Within r²SCAN, an In atom (bonded to 6 O at 2.12 to 2.28 Å) in indium gallium oxide (amorphous, 1 In per 1 Ga) (defect-free, quenched sample 6) (remark: such values missed their lab check, which had only other elements; a learned potential made the glass) is found to have a quadrupole coupling C_Q of ¹¹⁵In of -154 MHz and a field-gradient asymmetry η of 0.88.

An In atom (bonded to 6 O; 3.97 Å from the defect) at interstitial H (charge -1; as H on metal; nearest metals Zn at 1.7 Å, Ga at 1.8 Å, In at 2.6 Å, Ga at 3.0 Å and Zn at 3.0 Å) in a-In–Ga–Zn–O with cation ratio In:Ga:Zn = 2:1:3 was studied in LAK on r2SCAN geometries (remark: such values missed their lab check, which had only other elements; a learned potential made the glass; usually not the lowest form at this charge; the sign means little, as η is near 1), where its quadrupole coupling C_Q of ¹¹⁵In equals 135 MHz.

An In atom (bonded to 5 O at 2.02 to 2.18 Å) in a-In–Ga–Zn–O with cation ratio In:Ga:Zn = 10:1:1 (defect-free, quenched sample 5) was studied in HSE06 on r2SCAN geometries (remark: such values missed their lab check, which had only other elements; a learned potential made the glass), where its quadrupole coupling C_Q of ¹¹⁵In equals -168 MHz.

An In atom (bonded to 6 O at 2.12 to 2.22 Å) in indium zinc oxide (amorphous, 2 In per 1 Zn) (defect-free, quenched sample 4) was studied in r²SCAN (remark: such values missed their lab check, which had only other elements; a learned potential made the glass), where its quadrupole coupling C_Q of ¹¹⁵In equals 145 MHz and its field-gradient asymmetry η equals 0.84.

An In atom (bonded to 6 O at 2.17 to 2.34 Å) in indium zinc oxide (amorphous, 1 In per 2 Zn) (defect-free, quenched sample 7) was studied in HSE06 on r2SCAN geometries (remark: such values missed their lab check, which had only other elements; a learned potential made the glass), where its quadrupole coupling C_Q of ¹¹⁵In equals 107 MHz.

An In atom (bonded to 5 O; 3.29 Å from the defect) at interstitial H (charge +1; as a hydroxyl; nearest metals Ga at 2.4 Å, In at 2.5 Å, In at 2.5 Å, Zn at 2.7 Å and Ga at 2.9 Å) in a-In–Ga–Zn–O with cation ratio In:Ga:Zn = 1:3:2 was studied in HSE06 on r2SCAN geometries (remark: such values missed their lab check, which had only other elements; a learned potential made the glass), where its quadrupole coupling C_Q of ¹¹⁵In equals 273 MHz.

An In atom (bonded to 6 O; 2.82 Å from the defect) at interstitial H (charge +1; as a hydroxyl; nearest metals In at 2.4 Å, In at 2.6 Å, In at 2.6 Å, In at 2.8 Å and In at 2.9 Å) in indium gallium oxide (amorphous, 3 In per 1 Ga) was studied in r²SCAN (remark: such values missed their lab check, which had only other elements; a learned potential made the glass), where its quadrupole coupling C_Q of ¹¹⁵In equals -196 MHz and its field-gradient asymmetry η equals 0.50.

An In atom (bonded to 6 O at 2.12 to 2.31 Å) in a-In–Ga–Zn–O with cation ratio In:Ga:Zn = 1:4:1 (defect-free, quenched sample 6) was studied in r²SCAN (remark: such values missed their lab check, which had only other elements; a learned potential made the glass), where its quadrupole coupling C_Q of ¹¹⁵In equals -133 MHz and its field-gradient asymmetry η equals 0.84.

An In atom (neighbours O at 2.05, 2.07, 2.16, 2.19 and 2.29 Å; nearest metal In at 3.16 Å; 1.97 Å from the defect) at an O vacancy (charge +2; the missing O was bonded to 4 In; nearest metals In at 2.0 Å, In at 2.3 Å, In at 2.5 Å, In at 2.6 Å and In at 3.1 Å) in a-In–Ga–Zn–O with cation ratio In:Ga:Zn = 4:1:1 was studied in HSE06 on r2SCAN geometries (remark: such values missed their lab check, which had only other elements; a learned potential made the glass; includes a lasting rearrangement of the glass), where its quadrupole coupling C_Q of ¹¹⁵In equals -231 MHz and its field-gradient asymmetry η equals 0.28.

An In atom (with a share of the trapped electrons; neighbours O at 2.13, 2.13 and 2.18 Å; nearest metal Zn at 3.04 Å; 1.7 Å from the defect) at an O vacancy (charge 0; the missing O was bonded to 2 In, 1 Ga and 1 Zn; nearest metals In at 1.7 Å, Ga at 1.8 Å, Zn at 2.2 Å, In at 2.4 Å and In at 3.4 Å) in a-In–Ga–Zn–O with cation ratio In:Ga:Zn = 3:2:1 was studied in LAK on r2SCAN geometries (remark: such values missed their lab check, which had only other elements; a learned potential made the glass), where its quadrupole coupling C_Q of ¹¹⁵In equals 388 MHz and its field-gradient asymmetry η equals 0.15.

An In atom (bonded to 5 O; to 6 O without the defect; 2.43 Å from the defect) at an O vacancy (charge +2; the missing O was bonded to 4 In; nearest metals In at 2.3 Å, In at 2.4 Å, In at 2.5 Å, In at 2.8 Å and In at 3.0 Å) in indium gallium oxide (amorphous, 2 In per 1 Ga) was studied in r²SCAN (remark: such values missed their lab check, which had only other elements; a learned potential made the glass), where its quadrupole coupling C_Q of ¹¹⁵In equals -217 MHz and its field-gradient asymmetry η equals 0.48.

An In atom (bonded to 5 O; 3.83 Å from the defect) at an O vacancy holding two H (charge 0; as one H on metal and a hydroxyl; the missing O was bonded to 3 In; nearest metals In at 2.0 Å, In at 2.2 Å, In at 2.3 Å, Zn at 3.0 Å and In at 3.2 Å) in amorphous InGaZnO4 was studied in LAK on r2SCAN geometries (remark: such values missed their lab check, which had only other elements; a learned potential made the glass; includes a lasting rearrangement of the glass), where its quadrupole coupling C_Q of ¹¹⁵In equals 336 MHz.

Within HSE06 on r2SCAN geometries, an In atom (with a share of the trapped electrons; neighbours O at 2.10, 2.16, 2.24 and 2.61 Å; H at 2.42 Å; nearest metal Zn at 2.63 Å; 1.6 Å from the defect) at an O vacancy with one H 2.0 Å away (charge -1; as H on metal; the missing O was bonded to 1 In and 3 Zn; the metals nearest to the vacant site are In at 1.6 Å, Zn at 1.9 Å, Zn at 2.1 Å, Zn at 2.6 Å and Zn at 3.3 Å) in indium zinc oxide (amorphous, 1 In per 1 Zn) (remark: such values missed their lab check, which had only other elements; a learned potential made the glass; it may ionize in a larger cell; metals trap two of the electrons, and in HSE06 such forms are almost never as stable as charge +1) is found to have a quadrupole coupling C_Q of ¹¹⁵In of -352 MHz and a field-gradient asymmetry η of 0.58.

An In atom (bonded to 6 O; 3.30 Å from the defect) at interstitial H (charge +1; as a hydroxyl; nearest metals Zn at 2.3 Å, Zn at 2.5 Å, Zn at 2.8 Å, Ga at 3.1 Å and Zn at 3.1 Å) in a-In–Ga–Zn–O with cation ratio In:Ga:Zn = 3:1:2 was studied in HSE06 on r2SCAN geometries (remark: such values missed their lab check, which had only other elements; a learned potential made the glass; the sign means little, as η is near 1), where its quadrupole coupling C_Q of ¹¹⁵In equals 66 MHz.

Within r²SCAN, an In atom (bonded to 5 O; 3.55 Å from the defect) at interstitial H (charge -1; as H on metal; nearest metals In at 1.9 Å, In at 2.8 Å, In at 2.8 Å, In at 3.1 Å and In at 3.5 Å) in amorphous In2O3 (a-In2O3) (remark: such values missed their lab check, which had only other elements; a learned potential made the glass; usually not the lowest form at this charge) is found to have a quadrupole coupling C_Q of ¹¹⁵In of 206 MHz and a field-gradient asymmetry η of 0.26.

An In atom (bonded to 7 O; 2.95 Å from the defect) at interstitial H (charge -1; as a hydroxyl; nearest metals Ga at 2.2 Å, Zn at 2.3 Å, In at 2.4 Å, In at 3.0 Å and In at 3.0 Å) in a-In–Ga–Zn–O with cation ratio In:Ga:Zn = 2:1:1 was studied in r²SCAN (remark: such values missed their lab check, which had only other elements; a learned potential made the glass; it may ionize in a larger cell; metals trap two of the electrons, and in HSE06 such forms are almost never as stable as charge +1), where its quadrupole coupling C_Q of ¹¹⁵In equals -320 MHz and its field-gradient asymmetry η equals 0.70.

Within HSE06 on r2SCAN geometries, an In atom (bonded to 6 O; 2.73 Å from the defect) at interstitial H (charge +1; as a hydroxyl; nearest metals Zn at 2.5 Å, In at 2.6 Å, In at 2.7 Å, In at 2.9 Å and In at 3.1 Å) in indium zinc oxide (amorphous, 5 In per 1 Zn) (remark: such values missed their lab check, which had only other elements; a learned potential made the glass) is found to have a quadrupole coupling C_Q of ¹¹⁵In of 368 MHz.

Within r²SCAN, an In atom (with a share of the trapped electrons; neighbours O at 2.15, 2.21, 2.28 and 2.63 Å; nearest metal In at 2.77 Å; 3.51 Å from the defect) at interstitial H (charge -1; as a hydroxyl; nearest metals Ga at 2.4 Å, Ga at 2.4 Å, Ga at 2.5 Å, Ga at 2.7 Å and In at 2.9 Å) in indium gallium oxide (amorphous, 1 In per 2 Ga) (remark: such values missed their lab check, which had only other elements; a learned potential made the glass; metals trap two of the electrons, and in HSE06 such forms are almost never as stable as charge +1; includes a lasting rearrangement of the glass) is found to have a quadrupole coupling C_Q of ¹¹⁵In of -421 MHz and a field-gradient asymmetry η of 0.34.

An In atom (bonded to 6 O at 2.14 to 2.52 Å) in amorphous In-Ga-Zn oxide (In:Ga:Zn = 1:1:4) (defect-free, quenched sample 6) was studied in HSE06 on r2SCAN geometries (remark: such values missed their lab check, which had only other elements; a learned potential made the glass), where its quadrupole coupling C_Q of ¹¹⁵In equals 203 MHz.

Within HSE06 on r2SCAN geometries, an In atom (with a share of the trapped electrons; neighbours O at 2.09, 2.17, 2.28 and 2.35 Å; nearest metal In at 2.76 Å; 1.84 Å from the defect) at an O vacancy with one H 2.4 Å away (charge -1; as H on metal; the missing O was bonded to 2 In, 1 Ga and 1 Zn; the metals nearest to the vacant site are In at 1.5 Å, In at 1.8 Å, Zn at 2.6 Å, Ga at 2.9 Å and Zn at 3.7 Å) in a-In–Ga–Zn–O with cation ratio In:Ga:Zn = 5:1:3 (remark: such values missed their lab check, which had only other elements; a learned potential made the glass; it may ionize in a larger cell; metals trap two of the electrons, and in HSE06 such forms are almost never as stable as charge +1) is found to have a quadrupole coupling C_Q of ¹¹⁵In of -203 MHz and a field-gradient asymmetry η of 0.52.

Within HSE06 on r2SCAN geometries, an In atom (bonded to 5 O; to 6 O without the defect; 2.31 Å from the defect) at an O vacancy (charge +2; the missing O was bonded to 2 In, 1 Ga and 1 Zn; nearest metals In at 2.1 Å, Ga at 2.2 Å, In at 2.3 Å, Zn at 2.6 Å and In at 3.2 Å) in amorphous In-Ga-Zn oxide (In:Ga:Zn = 2:3:1) (remark: such values missed their lab check, which had only other elements; a learned potential made the glass) is found to have a quadrupole coupling C_Q of ¹¹⁵In of -155 MHz.

An In atom (bonded to 6 O; 3.24 Å from the defect) at interstitial H (charge +1; as a hydroxyl; nearest metals Ga at 2.4 Å, Zn at 2.4 Å, Zn at 2.7 Å, In at 3.0 Å and In at 3.2 Å) in a-In–Ga–Zn–O with cation ratio In:Ga:Zn = 3:1:1 was studied in HSE06 on r2SCAN geometries (remark: such values missed their lab check, which had only other elements; a learned potential made the glass), where its quadrupole coupling C_Q of ¹¹⁵In equals 242 MHz.

Within r²SCAN, an In atom (bonded to 6 O; 3.87 Å from the defect) at an O vacancy holding one H (charge -1; as H on metal; the missing O was bonded to 1 In, 1 Ga and 2 Zn; nearest metals Zn at 1.6 Å, Ga at 1.7 Å, Zn at 2.0 Å, In at 2.6 Å and Zn at 3.2 Å) in a-In–Ga–Zn–O with cation ratio In:Ga:Zn = 4:2:3 (remark: such values missed their lab check, which had only other elements; a learned potential made the glass; it may ionize in a larger cell; metals trap two of the electrons, and in HSE06 such forms are almost never as stable as charge +1; the sign means little, as η is near 1) is found to have a quadrupole coupling C_Q of ¹¹⁵In of -270 MHz and a field-gradient asymmetry η of 0.94.

Within r²SCAN, an In atom (with a share of the trapped electrons; neighbours O at 2.19, 2.27, 2.28 and 2.29 Å; nearest metal Zn at 2.55 Å; 2.57 Å from the defect) at interstitial H (charge -1; as a hydroxyl; nearest metals In at 2.6 Å, Zn at 2.7 Å, In at 2.7 Å, Zn at 2.9 Å and Zn at 2.9 Å) in indium zinc oxide (amorphous, 1 In per 3 Zn) (remark: such values missed their lab check, which had only other elements; a learned potential made the glass; it may ionize in a larger cell; metals trap two of the electrons, and in HSE06 such forms are almost never as stable as charge +1; includes a lasting rearrangement of the glass) is found to have a quadrupole coupling C_Q of ¹¹⁵In of -299 MHz and a field-gradient asymmetry η of 0.46.